- Si(100)-(2×1):H with one H per dimer atom, reaction Si-H* + Hf(MeCp)2Me(OMe) → Si-OMe* + HfH(MeCp)2Me (Hf(MeCp)2Me(OMe) = methoxo(methyl)bis(methylcyclopentadienyl)hafnium), supercell area of 1.18 nm²: optB88-vdW//r²SCAN+rVV10 (remark: r2SCAN+rVV10 missed its lab check on barriers; a higher saddle may lie on the way; an unconfirmed saddle) reaction barrier from the adsorbed state 1.51 eV, apparent activation energy relative to the separated reactants 0.61 eV
- pristine cubic TaN(100), distorted, reaction Ru(EtCp)(NC4H4) → Ru(NC4H4)* + EtCp* (Ru(EtCp)(NC4H4) = (ethylcyclopentadienyl)(pyrrolyl)ruthenium), supercell area of 1.54 nm²: rev-vdW-DF2//r²SCAN+rVV10 (remark: r2SCAN+rVV10 missed its lab check on barriers; a higher saddle may lie on the way; a structure isn't fully relaxed; crowded by its periodic images; its electronic state is in doubt; the adsorbed molecule has a nearly broken bond; the ideal slab's distortion is peculiar to this cell) reaction barrier from the adsorbed state 1.45 eV
- bare TiN(100), reaction Ru(EtCp)(NC4H4) → Ru(NC4H4)* + EtCp* (Ru(EtCp)(NC4H4) = (ethylcyclopentadienyl)(pyrrolyl)ruthenium), 1.16 nm² cell: r²SCAN+rVV10 (remark: this method missed its lab check on barriers; a lower, reacted state exists; crowded by its periodic images) reaction barrier from the adsorbed state 1.66 eV
- pristine W(110), reaction MoO2Cl2 → MoO2Cl2* (between the inhibitors) at a full inhibitor layer of ethanol (bound by EtOH → C2H5O* + ½ H2; 6.7 per nm²), less one molecule per cell,, supercell area of 1.48 nm²: rev-vdW-DF2//r²SCAN+rVV10 (remark: not checked against measurements; the adsorbed precursor is ionized, so this holds only at about one per cell; the inhibitors move aside, over an unknown barrier; the reference layer relaxed to a lower form; the top may be a constrained point on the way into the layer) reaction barrier from the adsorbed state 0.56 eV
- β-Si3N4(0001) with 6.0 OH and 6.0 NH per nm², reaction O-H* + Si(nPr)(OMe)3 → O-Si(nPr)(OMe)2* + MeOH (Si(nPr)(OMe)3 = trimethoxy(propyl)silane), 1.50 nm² cell: r²SCAN+rVV10 (remark: this method missed its lab check on barriers; a lower path may exist; the slab has a lower form) reaction barrier from the adsorbed state 1.20 eV, apparent activation energy relative to the separated reactants 0.13 eV
- pristine Co(0001), reaction Mo(cht)(CO)3 → Mo(cht)(CO)2* + CO* (Mo(cht)(CO)3 = tricarbonyl(cycloheptatriene)molybdenum), supercell area of 0.84 nm²: rev-vdW-DF2//r²SCAN+rVV10 (remark: r2SCAN+rVV10 missed its lab check on barriers) reaction barrier from the adsorbed state 0.22 eV, apparent activation energy relative to the separated reactants -2.43 eV
- pristine Cu(111), reaction C8H20NSi* + H2O → SiMe2(nBu)(NMe2) + OH* at a full inhibitor layer of butyl(dimethylamino)dimethylsilane (bound by SiMe2(nBu)(NMe2) → SiC8H20N* + ½ H2; 1.3 per nm²), supercell area of 1.48 nm²: optB88-vdW//r²SCAN+rVV10 (remark: r2SCAN+rVV10 missed its lab check on layers' densities and losses) reaction barrier from the adsorbed state 1.21 eV, apparent activation energy relative to the separated reactants 0.79 eV, ΔE, separated reactants → adsorbed products -0.79 eV, reaction energy from the separated reactants to the separated products 0.55 eV, desorption energy of the gaseous by-product 1.34 eV
- pristine Pt(111), reaction Ru(EtCp)(dmpd) → Ru(EtCp)* + dmpd* (Ru(EtCp)(dmpd) = (2,4-dimethylpentadienyl)(ethylcyclopentadienyl)ruthenium), supercell area of 1.07 nm²: rev-vdW-DF2//r²SCAN+rVV10 (remark: r2SCAN+rVV10 missed its lab check on barriers; a higher saddle may lie on the way; crowded by its periodic images; its electronic state is in doubt; the adsorbed molecule has a nearly broken bond; the saddle may be that of another motion) reaction barrier from the adsorbed state 1.32 eV